Simulation summary

Pb4MgS5 in I4 | PET-OMAD-S (machine-learned potential) | ΔHf: -0.7 eV/atom
AuSn2Bi in R-3m | r2SCAN | ΔHf: 0.1 eV/atom
orthorhombic Ti₅Mg₃ in Cmmm, no. 65 | rMS-RPBEl | ΔHf: 0.2 eV/atom
trigonal BAl₃N₃Sb in P3m1, no. 156 | SCAN (remark: doubtful: it includes the strain energy of another functional's geometry) | ΔHf: -0.8 eV/atom
YGe3 in I4/mmm | TM (remark: doubtful: it includes the strain energy of another functional's geometry) | ΔHf: -0.5 eV/atom
cubic K₂NaUCl₆ in Fm-3m, no. 225 | SevenNet-0 (machine-learned potential) | ΔHf: -1.9 eV/atom
tetragonal NbAs (niobium monoarsenide) in I4₁md, no. 109 | PET-OMat-S (machine-learned potential) | ΔHf: -0.7 eV/atom
rhombohedral Pt₂CuAl₄ in R-3m, no. 166 | MACE-MPA-0 (machine-learned potential) | ΔHf: -0.8 eV/atom